PBEsol run on 3-atom Sb cluster on H-covered Si(100)-(2×1), each dimer atom bearing one H, lowest-lying isomer found, unreacted with the support (remark: the same calculation in r2SCAN+rVV10 missed its lab check; rests on an intact structure that is metastable against reacting with the surface) finished: Eb/n relative to isolated adatoms (positive = attractive) = 1.31 eV, binding energy of one atom to the rest of the adsorbed cluster, relative to an isolated adatom (positive if bound) = 1.91 eV, cohesive energy per atom of the adsorbed cluster, including its bonding to the surface, vs. free atoms (positive = bound) = 2.17 eV
r2SCAN+rVV10 run on SiO2(101)-supported W_2 (α-cristobalite phase, 2.4 –OSiMe3 and 2.4 –OH per nm² of surface), lowest-lying isomer found, unreacted with the support (remark: this method missed its lab check; may include a change of the surface itself; an atom lies within the surface; rests on an intact structure that is metastable against reacting with the surface) finished: Eb/n relative to isolated adatoms (positive = attractive) = 2.04 eV, binding energy of one atom to the rest of the adsorbed cluster, relative to an isolated adatom (positive if bound) = 4.07 eV, energy per atom relative to the bulk metal = 5.78 eV, cohesive energy per atom of the adsorbed cluster, including its bonding to the surface, vs. free atoms (positive = bound) = 2.57 eV